First-principles data

TiAgAl3 [R3m]; r²SCAN; electronic DOS in a window of about ±0.4 eV centered on the Fermi energy: 0.529 states/eV per atom
La2AsSb [R-3m], phosphorus dopant on an arsenic site (P_As), 1 out of 7; N12-SX (remark: doubtful: the average over energy may be far from the value at the Fermi level itself, and can even change the other way); electronic DOS in a window of about ±0.4 eV centered on the Fermi energy: 0.104 states/eV per atom
Nb2VCN2 [Pm], boron dopant on a carbon site (B_C) (site 1 of 2), 1 out of 4; HSE12s; electronic DOS in a window of about ±0.4 eV centered on the Fermi energy: 0.421 states/eV per atom
CrMnFeGa [F-43m]; optB86b-vdW; electronic DOS in a window of about ±0.4 eV centered on the Fermi energy: 0.986 states/eV per atom
tantalum dioxide (TaO2) [P21/c]; GGA-PBEsol; electronic DOS in a window of about ±0.4 eV centered on the Fermi energy: 0.147 states/eV per atom
W2V2S5Te3 [Pm], neutral tungsten-on-vanadium antisite (W_V) (5-fold site), calculated in a cell of 24 atoms; HSE06+D3(BJ); electronic DOS in a window of about ±0.4 eV centered on the Fermi energy: 0.307 states/eV per atom
Y2Pd3AgAl4 [C222], indium dopant on a palladium site (In_Pd) (4-fold site), 1 out of 9; r2SCAN-L; electronic DOS in a window of about ±0.4 eV centered on the Fermi energy: 0.566 states/eV per atom
Mg3Ir2RhIn3 [P-62m], neutral indium-on-iridium antisite (In_Ir), calculated in a cell of 27 atoms; optB88-vdW; electronic DOS in a window of about ±0.4 eV centered on the Fermi energy: 0.452 states/eV per atom
1T-TaS2 [P-3m1]; SG4; electronic DOS in a window of about ±0.4 eV centered on the Fermi energy: 0.454 states/eV per atom
dinickel germanide (Ni2Ge) [P63/mmc], chromium dopant on a germanium site (Cr_Ge), Cr doping level: 25%; MS-PBEl; electronic DOS in a window of about ±0.4 eV centered on the Fermi energy: 0.679 states/eV per atom; spin polarization near the Fermi level: 2.12 %; net μ_spin per cell: 3.926 μ_B; largest local magnetic moment (spin contribution): 2.798 μ_B
Zr2PdNiGe4 [Pm], indium dopant on a germanium site (In_Ge) (next to 3 Ge, 2 Ni, 2 Pd and 2 Zr), 1 out of 16; HSEsol; electronic DOS in a window of about ±0.4 eV centered on the Fermi energy: 0.235 states/eV per atom
Au3Bi3In2 [Pmmm]; GGA-PBEsol; electronic DOS in a window of about ±0.4 eV centered on the Fermi energy: 0.450 states/eV per atom